Simulation summary

According to r²SCAN, Mg₄La₃Sb₅O₂₁ (P1) has a volume of 12.7 Å³/atom.

According to r2SCAN+U+rVV10, FeCs₃I₅ (I4/mcm) has a shear modulus of 7 GPa and a Young's modulus of 17 GPa.

According to r²SCAN, GaYBa₂Te₅ (Cmc2₁) has a density of 5.44 g/cm³, an energy above competing phases of 7 meV/atom and a cohesive energy of 4.04 eV/atom.

At the r2SCAN+rVV10 level, Ba₄Sb₂Se (I-42d) shows a bulk modulus of 31 GPa.

According to SCAN, Ir₄Mn₃Ti (Cmmm) (remark: the magnetic order is undecided) has a largest atomic moment of 3.52 μB, a magnetisation of 0.33 T and a size of the spin polarisation at Fermi level of 5 %.

At the r²SCAN level, ZrAl₂NiN₄ (Pmn2₁) shows a net magnetic moment of 0.00 μB/atom.

According to r²SCAN, TcTa₂K₃O₈F (Cmmm) has a formation energy of -2.65 eV/atom.

At the optB86b-vdW level, alpha-beryllium dichloride (Ibam) shows a formation energy of -1.61 eV/atom. Measurements on it find a formation enthalpy of -494 kJ/mol (SiS2 type).

At the r2SCAN+rVV10 level, bromine(I) fluoride (Cmc2₁) shows a density of 3.74 g/cm³, an energy above competing phases of 171 meV/atom and a cohesive energy of 1.65 eV/atom.

At the r2SCAN+rVV10 level, thorium ditelluride (P42₁2) shows a formation energy of -1.42 eV/atom.

At the r2SCAN+rVV10 level, HfNiBeS₄ (I4/mcm) shows a net magnetic moment of 0.00 μB/atom.

At the r2SCAN+rVV10 level, HfAl₂Te₅ (C2/m) shows a density of 5.55 g/cm³, an energy above competing phases of 29 meV/atom, a cohesive energy of 4.00 eV/atom and a states at Fermi level of 0.15 per eV per atom.

At the r²SCAN level, the (310) surface of V3PdAu2 (Pmmn) shows a surface energy of 1.45 J/m2.

At the PBEsol level, AlMn₃Ti₂ (P6₃/mmc) shows a formation energy of -0.30 eV/atom.

At the r2SCAN+rVV10 level, BiCo₂Hf (P3) shows a formation energy of -0.18 eV/atom.

According to r²SCAN, aluminum trifluoride (P4₁2₁2) has a formation energy of -3.64 eV/atom. Experimentally, AlF3 (R-3c) has a formation enthalpy of -1504 kJ/mol, or -3.897 eV/atom (298 K).

According to r2SCAN+U, MoFe₃O₆ (R-3) has an energy above competing phases of 68 meV/atom.

According to r²SCAN, Mo₂SnBa₂N₄ (P-1) has a formation energy of -0.74 eV/atom.

At the r²SCAN level, a (012)-oriented surface of LiK₂RbGe₂Si₂ (Pnma) (remark: perhaps lowered by a distortion) shows a surface energy of 0.35 J/m2.

According to r2SCAN+U, OsFeCo₂O₆ (R3) has a shear modulus of 78 GPa and a Young's modulus of 208 GPa.

At the r2SCAN+rVV10 level, ZrPd₂BiS₆ (Pm) shows a volume of 21.8 Å³/atom.

At the r2SCAN+U level, W₄HfO₁₂ (I4/mmm) shows a net magnetic moment of 0.00 μB/atom.

At the r2SCAN+U+rVV10 level, Fe7O8(OH)4 (Cm) shows a largest atomic moment of 3.97 μB, a magnetisation of 0.19 T and a lead of parallel spins over the best other order of -135.5 meV per magnetic atom.

According to r²SCAN, Fe5CoPd2N2 (I4/mmm) has a bulk modulus of 203 GPa.

At the PBEsol+DMFT at 600 K level, CoZnSr₃O₆ (R-3c) (double counting: following, kelvin: 600) shows a magnetic ions' share of the states at the poorer edge of that gap of 71 %.

At the r²SCAN level, NaBa2B17C (P4mm) shows a density of 3.68 g/cm³, a cohesive energy of 6.00 eV/atom and a states at Fermi level of 0.02 per eV per atom.

At the r2SCAN+DMFT at 600 K, paramagnetic level, Ga2V2S5 (R3m) (double counting: following, kelvin: 600) shows a paramagnet's largest lasting local moment along one axis by DMFT of 2.84 μB.

At the HSE06+D3 level, sulfurous dichloride (P2₁/c) shows a net magnetic moment of 0.00 μB/atom.

According to a learned potential, on a structure that the potential relaxed and DFT didn't, Pd₈CoSe₈ (P-4) has a volume by a learned potential, on a structure that it relaxed and DFT didn't of 18.96 Å³ per atom, a formation energy by a learned potential, on a structure that it relaxed and DFT didn't of -0.306 eV per atom and an energy above rivals by a learned potential, on a structure that it relaxed and DFT didn't of 79 meV per atom.

According to r2SCAN+rVV10, Pd4Hg5Te (P-4m2) has a formation energy of -0.19 eV/atom.

According to r²SCAN, a (110)-oriented surface of germanium oxide (I4/m) has an ionization energy of 8.85 eV.

At the HSE06 level, ReSr₂O₄ (I4/mmm) shows a largest atomic moment of 1.27 μB, a magnetisation of 0.00 T and a lead of parallel spins over the best other order of -365 meV per magnetic atom.